Computed values

| formula | system | method | remark | result |
|---|---|---|---|---|
| Nb on the Ti site at the 180° ferroelectric domain wall on the (100) plane in tetragonal BaTiO3 | with a and b clamped to SrTiO3, charge +1, defect at (0.5, 0.5, 0.5) of the non-polar parent's cell, one defect per 65 Å² of wall, wall moving held flat | r2SCAN on r2SCAN+rVV10 geometries | not checked against measurements; uncorrected for its images' field, which can attract the wall | domain-wall step barrier through the defect, easier direction 0.258 eV; harder-direction activation barrier for a domain-wall step across the defect 0.258 eV |
| La in place of Hf at the 180° domain wall on (010) in polar orthorhombic (Pca21) Hf0.5Zr0.5O2 | with the tetragonal pattern kept and the polar layers in register, cations ordered in planes that alternate along c, at +1% biaxial strain across the polar axis, charge -1, defect at (0, 0, 0) of the non-polar parent's cell, one defect per 53 Å² of wall, wall moving with oxygen staying in its cation tetrahedron | LDA on r2SCAN+rVV10 geometries | not checked against measurements; uncorrected for its images' field, which can attract the wall; may be far too low, as this method favours a form midway through the step | domain-wall step barrier through the defect, easier direction 0.013 eV; harder-direction activation barrier for a domain-wall step across the defect 0.354 eV |
| Mn substituting for Ti with an associated O vacancy at the (100) 180° domain wall in the tetragonal phase of BaTiO3 | with a and b clamped to SrTiO3, charge 0, defect at (0.5, 0.5, 0.5) and (0.5, 0.5, 0) of the non-polar parent's cell, one defect per 65 Å² of wall, wall moving held flat | PBEsol on r2SCAN+rVV10 geometries | not checked against measurements; one structure has almost no gap; the spin state differs between the structures; the defect partly reverses its neighbours | domain-wall step barrier through the defect, easier direction 0.131 eV; harder-direction activation barrier for a domain-wall step across the defect 0.138 eV; overall energy barrier for the domain wall to pass the defect, easier direction 0.382 eV; overall energy barrier for the domain wall to pass the defect, harder direction 0.385 eV |
| In on the Zn site at the 180° domain boundary on the (21-30) plane in wurtzite ZnO | an IDB* with a kink every 2½ cells, whose step moves those kinks, charge +1, one defect per 89 Å² of wall | r2SCAN on r2SCAN+rVV10 geometries | not checked against measurements; uncorrected for its images' field, which can attract the wall | domain-wall step barrier through the defect, easier direction 0.239 eV; harder-direction activation barrier for a domain-wall step across the defect 0.240 eV; overall energy barrier for the domain wall to pass the defect, easier direction 0.515 eV; overall energy barrier for the domain wall to pass the defect, harder direction 0.527 eV |
| Sc in place of Ga at the 180° domain wall on (11-20) in wurtzite GaN | the armchair inversion boundary, charge 0, one defect per 114 Å² of wall, wall moving held flat | LDA on r2SCAN+rVV10 geometries | not checked against measurements | domain-wall step barrier through the defect, easier direction 2.071 eV; harder-direction activation barrier for a domain-wall step across the defect 2.071 eV; overall energy barrier for the domain wall to pass the defect, easier direction 2.428 eV; overall energy barrier for the domain wall to pass the defect, harder direction 2.437 eV; energy barrier for moving the defect-free domain wall over the same wall area 2.277 eV |
| Ti-for-Hf substitution at the (010)-plane 180° ferroelectric domain wall in o-phase (Pca2_1) Hf0.5Zr0.5O2 | with the tetragonal pattern kept and the polar layers in register, cations ordered in planes that alternate along c, charge 0, defect at (0, 0, 0) of the non-polar parent's cell, one defect per 53 Å² of wall, wall moving with oxygen staying in its cation tetrahedron | r2SCAN on r2SCAN+rVV10 geometries | not checked against measurements | domain-wall step barrier through the defect, easier direction 0.076 eV; harder-direction activation barrier for a domain-wall step across the defect 0.193 eV; overall energy barrier for the domain wall to pass the defect, easier direction 0.404 eV; overall energy barrier for the domain wall to pass the defect, harder direction 0.405 eV; energy barrier for moving the defect-free domain wall over the same wall area 0.158 eV |
| Pb in place of Ba at the 180° domain wall on (100) in tetragonal BaTiO3 | with a and b clamped to SrTiO3, charge 0, defect at (0, 0, 0) of the non-polar parent's cell, one defect per 65 Å² of wall, wall moving held flat | LDA on r2SCAN+rVV10 geometries | not checked against measurements; the defect partly reverses its neighbours; may not be converged with the cell's length | domain-wall step barrier through the defect, easier direction 0.312 eV; harder-direction activation barrier for a domain-wall step across the defect 0.457 eV; overall energy barrier for the domain wall to pass the defect, easier direction 0.457 eV; overall energy barrier for the domain wall to pass the defect, harder direction 0.458 eV |
| a vacancy of O at the 180° domain wall on (100) in polar orthorhombic (Pca21) HfO2 | with the tetragonal pattern kept and the polar layers in register, charge +1, defect at (0.25, 0.75, 0.25) of the non-polar parent's cell, 3-fold O site, one defect per 51 Å² of wall, wall moving with oxygen staying in its cation tetrahedron | PBEsol on r2SCAN+rVV10 geometries | not checked against measurements; the wall slides freely from some places; the fixed cell favours places midway through a step; depends on the cell's width; uncorrected for its images' field, which can attract the wall | domain-wall step barrier through the defect, easier direction 0.087 eV; harder-direction activation barrier for a domain-wall step across the defect 0.094 eV; overall energy barrier for the domain wall to pass the defect, easier direction 0.515 eV; overall energy barrier for the domain wall to pass the defect, harder direction 0.519 eV |